Simulation summary

| Formula | Symmetry | Method | Result |
|---|---|---|---|
| GdTa$_4$O$_{12}$ | Pm | r²SCAN | electron effective mass 5.60 m0 |
| Tl2ThI4Cl2 | C2/m | r²SCAN+rVV10 | V/N 38 Å³ per atom |
| MgAl2Si6O16 | P1 | r²SCAN | mean net atomic charge of Mg from Bader analysis 1.77 e; mean net atomic charge of Al from Bader analysis 2.59 e; mean net atomic charge of Si from Bader analysis 3.35 e; mean net atomic charge of O from Bader analysis -1.69 e |
| Ca$_3$MgI$_2$Br$_6$ | C2/m | r²SCAN+rVV10 | theoretical smallest direct band-gap energy E$_g$,dir 4.04 eV; theoretical E$_g$^SOC 3.84 eV |
| Sc2TiCo2 | Immm | r²SCAN | bare plasma frequency ω$_{pl}$ 2.61 eV; Fermi-surface rms average of v$_F$ 2.68 ×10⁵ m/s; resistivity–mean free path product (ρλ) 21.7 ×10⁻¹⁶ Ω m²; minimum plasma frequency 1.50 eV; ω$_p$,max 3.40 eV; ρλ along the most favorable axis 14.9 ×10⁻¹⁶ Ω m² |
| Na$_2$SrNpTe$_4$ | P2/m | r²SCAN+rVV10 | enthalpy of formation -1.3 eV per atom |
| NiZnSi | P4/nmm | r²SCAN | spectral reflectance R(λ) at 450 nm 44 %; spectral reflectance R(λ) at 550 nm 46 %; spectral reflectance R(λ) at 633 nm 51 %; spectral reflectance R(λ) at 650 nm 53 % |
| lanthanum sulfide chloride | P4/nmm | HSE06 | theoretical E$_g$ 3.7 eV |
| TiMn$_5$Co$_6$ | Immm | r²SCAN | net magnetization 1.8 μB per atom |
| Rb$_2$LiCrI$_6$ | C2/m | r²SCAN+U+rVV10 | net magnetization 0.0 μB per atom |
| Sr$_4$PtCu$_3$ | Pmm2 | r²SCAN | Sr 4d contribution to N(E$_F$) in states per eV per Sr atom 0.47; Pt 5d contribution to N(E$_F$) in states per eV per Pt atom 0.12; Cu 3d contribution to N(E$_F$) in states per eV per Cu atom 0.056 |
| LaCr4Se8 | R-3m | HSE06 | theoretical E$_g$ 0.0 eV |